First-principles data

Task: estimate the r²SCAN result for InAl3P3N (P3m1, No. 156).
Answer: lowest optical phonon at the zone centre (negative if imaginary) 61.38 cm⁻¹